Computed values

HfC (space group #225), vacancy-mediated Pd diffusion, on Hf's site, paired with a vacancy of Hf
functional: PBEsol on r²SCAN geometries
remark: not checked against measurements
vacancy–solute binding energy, positive for attraction: 2.72 eV

single-layer WSe2, one impact of a neutral 25 eV Kr atom, incident along the normal, on a line that passes 0.51 Å from Se at the top and 1.48 Å from W 1.7 Å below the top, slab at 0 K, at the moment of the greatest force on the projectile
functional: HSE06 on r²SCAN geometries
remark: not checked against measurements; one trajectory, not a mean
E_pot relative to the resting slab plus the isolated projectile: 12.86 eV

reaction Rh(hfac)(CO)2* → Rh(CO)2* + hfac* on Rh(111) precovered with 2.5 I per nm², 1.57 nm² cell, hfac: hexafluoroacetylacetonate
functional: harmonic transition-state theory on RPBE//rev-vdW-DF2
remark: a ligand is bound by another atom than usual; the barrier may be too high, as the path starts above the reactants' lowest state
log10 of the site-normalized backward rate constant in s⁻¹ at unit coverages, 300 °C: 5.2

RuO2 (space group #136), F(i) migration
functional: RPBE on rescaled r²SCAN geometries
remark: not checked against measurements; run without spin, though r2SCAN would give the crystal moments; an unconverged hop may be higher; a lower path may have been missed
diffusion barrier along [001] without ZPE correction: 0.15 eV
migration energy Em along [001] including r2SCAN ZPE: 0.13 eV

amorphous oxide of In and Zn in the atomic ratio 2:1, O atom (bonded to 4 In; 3.68 Å from the defect) at an O vacancy with one H 4.4 Å away (charge -1; as H on metal; the missing O was bonded to 2 In and 2 Zn; the metals nearest to the vacant site are In at 1.8 Å, In at 2.0 Å, Zn at 2.2 Å, Zn at 3.2 Å and In at 3.5 Å)
functional: r²SCAN
remark: not checked against measurements; a learned potential made the glass; the structure isn't a minimum in HSE06; it may ionize in a larger cell; metals trap two of the electrons, and in HSE06 such forms are almost never as stable as charge +1; without the cell's charged background, about 0.2 eV higher per unit of positive charge; with the core hole its sign may differ
initial-state O 1s binding energy relative to the average for oxygen in the defect-free film: 0.04 eV
change in the atom's initial-state O 1s binding energy on introducing the defect: 0.08 eV

diffusion of the pair of substitutional Mo and a vacancy on Ni sites along the Σ5 (310)[001] symmetric tilt grain boundary in CsCl-type NiAl
functional: r²SCAN
remark: not checked against measurements; a path might leave an antisite behind; may depend on the cell's width; a lower path may exist
diffusion barrier along [1-30]: 4.22 eV
lowest-direction migration energy relative to bulk: -0.42 eV
migration barrier in the easiest direction minus the bulk's, plus the segregation energy: -1.56 eV

fluorinated bixbyite In2O3(111), with 10.1 F per nm², recoil ejection of O from the surface, kick along the outward normal to the O atom, which has 4 O-In bonds to the surface and lies 2.36 Å below the highest atom, 1.78 nm² cell at 0 K, one trajectory after a recoil of 8.522 eV
functional: r²SCAN molecular dynamics
force on O at 5.37 fs (positive back toward the surface): 1.68 eV/Å
force on O at 11.05 fs (positive back toward the surface): 3.37 eV/Å
force on O at 16.34 fs (positive back toward the surface): 4.55 eV/Å
force on O at 24.33 fs (positive back toward the surface): 3.71 eV/Å
force on O at 35.29 fs (positive back toward the surface): 1.45 eV/Å
force on O at 49.17 fs (positive back toward the surface): 0.91 eV/Å

an adlayer of atomic O on Al-terminated Ni2Al3(10-11), 1.21 nm² cell
functional: optB88-vdW//rev-vdW-DF2
remark: not checked against measurements; the surface itself rearranges; lies above a mixture of thinner and denser layers in rev-vdW-DF2; may be far too high, as forms that rebuild the surface were set aside
average formation energy per adsorbate with respect to O2 gas, 14.1 adsorbates/nm²: -4.53 eV

RhAl (space group #221), Rh vacancy diffusion, self-diffusion, rich limits set by the pure elements or spontaneous vacancies, ignoring other compounds
functional: PBEsol on r²SCAN geometries
remark: the same calculation in r2SCAN missed its lab check; diffusion in real samples may be far faster
Q with thermal equilibrium vacancies (Rh-rich limit): 5.45 eV
Q with thermal equilibrium vacancies (Al-rich limit): 3.51 eV

amorphous oxide of In and Ga in the atomic ratio 3:1, O atom (neighbours In at 2.02 Å (which has 4 O), In at 2.12 Å (5 O), In at 2.13 Å (6 O); 3.0 Å from the defect) at an O vacancy holding one H (charge +1; as H on metal; the missing O was bonded to 3 In and 1 Ga; nearest metals In at 2.0 Å, In at 2.4 Å, Ga at 2.5 Å, In at 2.6 Å and In at 2.8 Å)
functional: r²SCAN ΔSCF
remark: not checked against measurements; a learned potential made the glass; includes a lasting rearrangement of the glass; without the cell's charged background, about 0.2 eV higher per unit of positive charge
O 1s core-level binding energy shift relative to the O average in the defect-free film: -0.38 eV

reaction MoCp2Cl2* + O* → Mo(cyclo[CCHCHCHCH])CpCl2* + OH* on Mo(110) precovered with 9.1 O per nm², 1.75 nm² cell
functional: rev-vdW-DF2
remark: this method missed its lab check on clean surfaces' barriers; the barrier may be far too high, as the path may not begin at the reactant's lowest pose; the clean surface's value is doubtful; the clean surface was searched harder than the layer; it binds differently on the clean surface; the clean surface's cell may differ in width
transition-state energy relative to that on the clean surface, both referenced to the gas phase: 2.06 eV

amorphous In-Zn oxide (In:Zn = 1:2), Zn atom (bonded to 4 O at 1.91 to 2.06 Å), defect-free, quenched sample 4
functional: r²SCAN
remark: such values missed their lab check; a learned potential made the glass
⁶⁷Zn quadrupole coupling constant (C_Q): 23.6 MHz
quadrupolar asymmetry: 0.30